Calculated properties

compound & system & method & remark & result \\
\hline
w-BeO:Zn with Zn at 8.33% of cation sites & stress-free, one quasi-random Be44Zn4O48 cell & r2SCAN+rVV10 & - & average Born dynamical charge of Be transverse to the c axis 1.83 e; average cc component of the Born effective charge tensor of Be 1.88 e; average Born dynamical charge of Zn transverse to the c axis 1.87 e; average cc component of the Born effective charge tensor of Zn 1.98 e; average Born dynamical charge of O transverse to the c axis -1.83 e; average cc component of the Born effective charge tensor of O -1.89 e \\
α-quartz SiO$_{2}$(0001) surface with 9.7 geminal OH groups per nm² & etch step (*O)SiF3 + H2(g) → *OH + SiHF3(g) (H2 breaking the last Si-O back bond; once the site has reacted with 1 HF), 1.44 nm² cell & HSE06-D3(BJ)//r2SCAN+rVV10 with a CCSD(T) cluster correction & r2SCAN+rVV10 missed its lab check on barriers & activation barrier relative to the adsorbed reactants 2.41 eV; energy of the transition state with respect to the infinitely separated reactants 2.31 eV; reverse barrier height measured from the adsorbed product state 1.63 eV \\